formula  case  functional  ²⁵Mg quadrupolar coupling constant CQ [MHz]  atomic spin population (Voronoi partitioning) [electrons]
rock-salt magnesia  Tc substituting for Mg, charge 0, spin 1/2, about D4h symmetry, nucleus: Mg with 6 O at 2.09 to 2.12 Å, 2.99 Å from the atom with the most spin, mean of 4 alike  DD-PBE0 on HSE06 geometries  0.90  0.002